Compound  Symmetry  Case  Theory  Remark  Calculated lowest direct bandgap [eV]  expt.
wurtzite aluminum nitride  -  -  DFT-LDA  -  4.071  band gap 6.02 eV
Sn7Si  P3m1  +1.5% biaxial strain in the (0001) plane, other dimensions held  PBE0  doubtful  0.396  -